First-principles data

Compound & Space group & System & Theory & Remark & IP [eV] \\
\hline
(100)-oriented In$_{2}$GaAlTe$_{4}$ surface & C2 & d$_{slab}$ = 10.5 Å & DFT-PBEsol & doubtful: the cells may differ in a second way, such as a distortion that only some of them made, so their differences needn't come from the stated change & 5.08 \\
Sb$_{6}$S$_{3}$Se$_{2}$Te$_{4}$ & Cm & 2D sheet, 1L nanosheet & r2SCAN+D3(BJ) & doubtful & 5.19 \\
Bi2Sb4SeTe8 & Cm & sheet, 2 layers & rVV10 & doubtful & 5.01 \\
VPt$_{2}$S$_{3}$Se$_{3}$ & Cm & 2D sheet, 1L nanosheet & HSE06+D3(BJ) & doubtful: this k-mesh is coarse for a metal & 5.77 \\
Bi3Sb3S4Te5 & P1 & sheet, 2 layers & SCAN & doubtful & 4.77 \\
(001)-oriented PdSnS surface & P2$_{1}$3 & d$_{slab}$ = 9.2 Å & DFT-PBEsol & - & 4.98 \\
(110)-oriented Ca$_{2}$AuBi surface & Fm-3m & d$_{slab}$ = 10.6 Å & LAK & - & 3.38 \\
CdCl2-type CdBr$_{2}$ & - & 2D sheet, layer count 3 & rev-vdW-DF2 & - & 7.35 \\